Simulation summary

Calculations on TaN (P-6m2) (WC-type structure, in biaxial tension in (0001), equal strains in the plane, free along its normal) with r2SCAN meta-GGA (remark: past the first instability in r2SCAN) yield a mean in-plane true stress (at 16% biaxial strain) of 67.0 GPa, a mean in-plane true stress (at 18% biaxial strain) of 68.7 GPa, a mean in-plane true stress (at 20% biaxial strain) of 69.4 GPa, a mean in-plane true stress (at 22% biaxial strain) of 69.5 GPa, a mean in-plane true stress (at 24% biaxial strain) of 68.8 GPa and a mean in-plane true stress (at 26% biaxial strain) of 67.7 GPa.

Calculations on SiC (P63mc) (4H polytype, in biaxial tension in (0001), equal strains in the plane, free along its normal) with GGA-PBEsol yield a mean in-plane true stress (at 24% biaxial strain) of 46.5 GPa and a mean in-plane true stress (at 26% biaxial strain) of 45.4 GPa.

Calculations on InP (F-43m) (in biaxial tension in (110), equal strains in the plane, free along its normal) with GGA-PBEsol yield a mean in-plane true stress (at 12% biaxial strain) of 10.6 GPa, a mean in-plane true stress (at 14% biaxial strain) of 11.2 GPa, a mean in-plane true stress (at 16% biaxial strain) of 11.5 GPa, a mean in-plane true stress (at 18% biaxial strain) of 11.6 GPa, a mean in-plane true stress (at 20% biaxial strain) of 11.4 GPa and a mean in-plane true stress (at 22% biaxial strain) of 11.1 GPa.

With GGA-PBEsol, we obtain for iridium (Ir) (Fm-3m) (isotropic in-plane tensile strain, (110) orientation, out-of-plane lattice spacing optimized) (remark: past the first instability in r2SCAN) a mean in-plane true stress (at 8% biaxial strain) of 43.9 GPa, a mean in-plane true stress (at 10% biaxial strain) of 48.7 GPa, a mean in-plane true stress (at 12% biaxial strain) of 51.7 GPa, a mean in-plane true stress (at 14% biaxial strain) of 52.7 GPa, a mean in-plane true stress (at 16% biaxial strain) of 52.3 GPa and a mean in-plane true stress (at 18% biaxial strain) of 50.7 GPa.

With GGA-PBEsol, we obtain for MoSi2 (I4/mmm) (C11b structure, in biaxial tension in (001), equal strains in the plane, free along its normal) a mean in-plane true stress (at 12% biaxial strain) of 34.0 GPa, a mean in-plane true stress (at 14% biaxial strain) of 35.2 GPa, a mean in-plane true stress (at 16% biaxial strain) of 35.4 GPa, a mean in-plane true stress (at 18% biaxial strain) of 34.9 GPa and a mean in-plane true stress (at 20% biaxial strain) of 33.9 GPa.

Calculations on HfO2 (P21/c) (baddeleyite structure, axes a < b < c, β = 100°, in biaxial tension in (100), equal strains in the plane, free along its normal) with r2SCAN meta-GGA yield a mean in-plane true stress (at 5.2% biaxial strain) of 15.3 GPa, a mean in-plane true stress (at 5.5% biaxial strain) of -5.68 GPa and a mean in-plane true stress (at 6% biaxial strain) of -6.07 GPa.

With r2SCAN meta-GGA, we obtain for CoSi2 (Fm-3m) (fluorite-type structure, in biaxial tension in (111), equal strains in the plane, free along its normal) (remark: past the first instability in r2SCAN) a mean in-plane true stress (at 6% biaxial strain) of 19.2 GPa, a mean in-plane true stress (at 8% biaxial strain) of 23.6 GPa, a mean in-plane true stress (at 10% biaxial strain) of 26.8 GPa, a mean in-plane true stress (at 12% biaxial strain) of 29.5 GPa, a mean in-plane true stress (at 14% biaxial strain) of 31.6 GPa and a mean in-plane true stress (at 16% biaxial strain) of 32.8 GPa.

Calculations on silicon dioxide (SiO2) (P3121) (α-quartz type, equibiaxial tensile strain in the (10-10) plane, relaxed along the plane normal) with r2SCAN meta-GGA (remark: past the peak, where the crystal may have given way) yield a mean in-plane true stress (at 23% biaxial strain) of 15.0 GPa.

Calculations on TiSi2 (Fddd) (C54 structure, axes b < a < c, in biaxial tension in (100), equal strains in the plane, free along its normal) with RPBE yield a mean in-plane true stress (at 0.8% biaxial strain) of 3.20 GPa, a mean in-plane true stress (at 2% biaxial strain) of 7.48 GPa, a mean in-plane true stress (at 4% biaxial strain) of 13.3 GPa, a mean in-plane true stress (at 6% biaxial strain) of 17.8 GPa and a mean in-plane true stress (at 8% biaxial strain) of 21.0 GPa.

Calculations on tungsten disilicide (WSi2) (I4/mmm) (C11b crystal, stretched equibiaxially in the (001) plane, thickness unconstrained) with RPBE (remark: past the first instability in r2SCAN) yield a mean in-plane true stress (at 14% biaxial strain) of 34.7 GPa, a mean in-plane true stress (at 16% biaxial strain) of 34.9 GPa and a mean in-plane true stress (at 18% biaxial strain) of 34.1 GPa.

Calculations on GaN (P63mc) (wurtzite structure, in biaxial tension in (11-20), equal strains in the plane, free along its normal) with GGA-PBEsol yield a mean in-plane true stress (at 12% biaxial strain) of 31.6 GPa.